Hf2ZrS3Se3 [Cm, No. 8], nanosheet, 2 ML / HSE06@PBE / ionisation energy 6.17 eV
Ge2BiSbTe5 [Cm, No. 8], (010) facet, slab thickness = 6.1 Å / GGA-PBEsol / ionisation energy 4.50 eV